Calculated properties

With r2SCAN meta-GGA, we obtain for Sr3(BO3)2 (R-3c) an absolute value of eQV_zz/h at the boron nucleus of 2.63 MHz, a B NQR frequency ν_NQR (highest line) of 1.32 MHz, an electric field gradient Vzz at O of -5.40 ×10²¹ V/m², an O-site field-gradient asymmetry parameter of 0.88, an absolute value of eQV_zz/h at the oxygen nucleus of 3.34 MHz and an O NQR frequency ν_NQR (highest line) of 0.901 MHz. Calculations on Cu2GeF8 (C2/m) with r²SCAN+U+rVV10 yield an absolute value of eQV_zz/h at the germanium nucleus of 16.6 MHz and a Ge NQR frequency ν_NQR (highest line) of 2.56 MHz. With r²SCAN+rVV10, we obtain for RhSeBr (C2/m) an absolute value of eQV_zz/h at the bromine nucleus of 78.7 MHz and a Br NQR frequency ν_NQR (highest line) of 40.8 MHz. With r2SCAN meta-GGA, we obtain for BaSrNi2 (Amm2) an absolute value of eQV_zz/h at the strontium nucleus of 37.1 MHz and a Sr NQR frequency ν_NQR (highest line) of 6.15 MHz. With r2SCAN meta-GGA, we obtain for K2SrGeO4 (I-4) an absolute value of eQV_zz/h at the germanium nucleus of 17.7 MHz, a Ge NQR frequency ν_NQR (highest line) of 2.95 MHz, an electric field gradient Vzz at O of 8.24 ×10²¹ V/m², an O-site field-gradient asymmetry parameter of 0.44, an absolute value of eQV_zz/h at the oxygen nucleus of 5.10 MHz and an O NQR frequency ν_NQR (highest line) of 1.48 MHz. Calculations on CsTa(AsO4)2 (C2/m) with r2SCAN meta-GGA yield an absolute value of eQV_zz/h at the tantalum nucleus of 539 MHz, a Ta NQR frequency ν_NQR (highest line) of 110 MHz, an electric field gradient Vzz at As of -12.6 ×10²¹ V/m², an As-site field-gradient asymmetry parameter of 0.14, an absolute value of eQV_zz/h at the arsenic nucleus of 94.7 MHz and an As NQR frequency ν_NQR (highest line) of 47.5 MHz. Calculations on Cs2MnTiSe4 (Fddd) with r²SCAN+rVV10 yield an absolute value of eQV_zz/h at the manganese nucleus of 26.2 MHz, a Mn NQR frequency ν_NQR (highest line) of 7.75 MHz, an electric field gradient Vzz at Ti of -1.39 ×10²¹ V/m², a Ti-site field-gradient asymmetry parameter of 0.35, an absolute value of eQV_zz/h at the titanium nucleus of 8.29 MHz and a Ti NQR frequency ν_NQR (highest line) of 1.75 MHz. Calculations on GdGaF6 (R-3) with r2SCAN meta-GGA yield an absolute value of eQV_zz/h at the gallium nucleus of 1.32 MHz, a Ga NQR frequency ν_NQR (highest line) of 0.658 MHz, an electric field gradient Vzz at F of 9.54 ×10²¹ V/m² and a F-site field-gradient asymmetry parameter of 0.11. Calculations on Rb2NaNiBr6 (R-3m) with r²SCAN+U+rVV10 yield an absolute value of eQV_zz/h at the sodium nucleus of 0.366 MHz, a Na NQR frequency ν_NQR (highest line) of 0.183 MHz, an electric field gradient Vzz at Ni of 0.07 ×10²¹ V/m², a Ni-site field-gradient asymmetry parameter of 0.00, an absolute value of eQV_zz/h at the nickel nucleus of 0.286 MHz and a Ni NQR frequency ν_NQR (highest line) of 0.143 MHz. With r2SCAN meta-GGA, we obtain for Sc6Ga2Al (P-62m) an absolute value of eQV_zz/h at the aluminum nucleus of 10.2 MHz and an Al NQR frequency ν_NQR (highest line) of 3.06 MHz. With r2SCAN meta-GGA, we obtain for CuSbOSe (Aem2) an absolute value of eQV_zz/h at the antimony nucleus of 273 MHz, a Sb NQR frequency ν_NQR (highest line) of 81.2 MHz, an electric field gradient Vzz at O of 8.56 ×10²¹ V/m², an O-site field-gradient asymmetry parameter of 0.66, an absolute value of eQV_zz/h at the oxygen nucleus of 5.30 MHz and an O NQR frequency ν_NQR (highest line) of 1.48 MHz. With r2SCAN meta-GGA, we obtain for CaNiGe2 (Cmcm) an absolute value of eQV_zz/h at the nickel nucleus of 10.1 MHz and a Ni NQR frequency ν_NQR (highest line) of 5.73 MHz. With r2SCAN meta-GGA, we obtain for Mn2WAl (P4/mmm) an absolute value of eQV_zz/h at the aluminum nucleus of 4.37 MHz and an Al NQR frequency ν_NQR (highest line) of 1.31 MHz. Calculations on Na2MgMnO4 (P2/m) with r²SCAN+U yield an absolute value of eQV_zz/h at the manganese nucleus of 55.2 MHz and a Mn NQR frequency ν_NQR (highest line) of 16.3 MHz. With r2SCAN meta-GGA, we obtain for HfZrV4 (F222) an absolute value of eQV_zz/h at the zirconium nucleus of 39.9 MHz, a Zr NQR frequency ν_NQR (highest line) of 11.9 MHz, an electric field gradient Vzz at V of 4.27 ×10²¹ V/m², a V-site field-gradient asymmetry parameter of 0.67, an absolute value of eQV_zz/h at the vanadium nucleus of 5.36 MHz and a V NQR frequency ν_NQR (highest line) of 1.09 MHz. With r2SCAN meta-GGA, we obtain for Y6BSe3S2 (C2/m) an absolute value of eQV_zz/h at the sulfur nucleus of 0.486 MHz and a S NQR frequency ν_NQR (highest line) of 0.244 MHz. With r²SCAN+rVV10, we obtain for TlGeI2Br (I4cm) an absolute value of eQV_zz/h at the bromine nucleus of 238 MHz and a Br NQR frequency ν_NQR (highest line) of 119 MHz. Calculations on PdBiAs2 (C2/m) with r2SCAN meta-GGA yield an absolute value of eQV_zz/h at the arsenic nucleus of 89.8 MHz and an As NQR frequency ν_NQR (highest line) of 46.5 MHz. Calculations on MoCo2Ir (Cmcm) with r2SCAN meta-GGA yield an absolute value of eQV_zz/h at the cobalt nucleus of 20.8 MHz and a Co NQR frequency ν_NQR (highest line) of 4.09 MHz. With r2SCAN meta-GGA, we obtain for CaHfRh (P4/nmm) an absolute value of eQV_zz/h at the hafnium nucleus of 1215 MHz, a Hf NQR frequency ν_NQR (highest line) of 260 MHz, an electric field gradient Vzz at Rh of -5.45 ×10²¹ V/m² and a Rh-site field-gradient asymmetry parameter of 0.00. With r²SCAN+rVV10, we obtain for CsBiSnBr6 (P312) an absolute value of eQV_zz/h at the bromine nucleus of 123 MHz and a Br NQR frequency ν_NQR (highest line) of 70.5 MHz. Calculations on Ca2CrTaO6 (I4/m) with r²SCAN+U yield an absolute value of eQV_zz/h at the chromium nucleus of 0.789 MHz, a Cr NQR frequency ν_NQR (highest line) of 0.394 MHz, an electric field gradient Vzz at Ta of 0.71 ×10²¹ V/m², a Ta-site field-gradient asymmetry parameter of 0.00, an absolute value of eQV_zz/h at the tantalum nucleus of 54.7 MHz and a Ta NQR frequency ν_NQR (highest line) of 11.7 MHz. Calculations on Ca6V2N6H (R-3) with r2SCAN meta-GGA yield an absolute value of eQV_zz/h at the vanadium nucleus of 7.93 MHz, a V NQR frequency ν_NQR (highest line) of 1.66 MHz, an electric field gradient Vzz at N of 3.06 ×10²¹ V/m², a N-site field-gradient asymmetry parameter of 0.74, an absolute value of eQV_zz/h at the nitrogen nucleus of 1.51 MHz and a N NQR frequency ν_NQR (highest line) of 1.41 MHz. With r2SCAN meta-GGA, we obtain for PaNiAs (P-6m2) an absolute value of eQV_zz/h at the arsenic nucleus of 24.5 MHz and an As NQR frequency ν_NQR (highest line) of 12.3 MHz.